Calculated properties

## Cu2NiPt (space group C2/m), (010) face, film thickness 3.9 Å
optB88-vdW results
remark: doubtful: it includes the strain energy of another functional's geometry
γ_surf: 2.30 J/m²